Computed values

Crystal; Symmetry; Case; Functional; Remark; Result
HfSbTe; Immm; (100) surface, 5.8 Å film; GGA-PBEsol; -; computed band gap 0.00 eV
HfZrSi4; P-1; -; WC; -; electronic density of states near the Fermi level (within about 0.4 eV) 0.294 states/eV per atom
Zr4Ti3N7; P-1; neutral Ti-on-Zr antisite (site 1 of 2), 28-atom cell; MS2; -; electronic density of states near the Fermi level (within about 0.4 eV) 0.395 states/eV per atom
BaSr2O3; Immm; (100) surface, 5.5 Å film; HSE; -; E_vac − E_CBM 1.36 eV
MgZn6S6Se; R3m; neutral V_Zn center (site 6 of 6), 42-atom simulation cell; LDA; doubtful: the moment doesn't fit the electron count, so bands are partly filled on this k-mesh; "total spin magnetic moment of the cell 1.026 μB; highest spin moment of any atom 0.185 μB"
InGeGaTe3; P3m1; (11-20) surface, 6.3 Å film; WC; -; ionization potential (IP) 4.35 eV
LiZrRhSn; F-43m; (110) facet, 4.5-Å-thick slab; N12; doubtful: the gap is so narrow that the bands may be crossed or inverted; computed Eg (direct) 0.332 eV
HfSe3; P2_1/m; Y_Hf center, 1 in every 8 substituted; r2SCAN+D3(BJ); -; energy of substitution -0.25 eV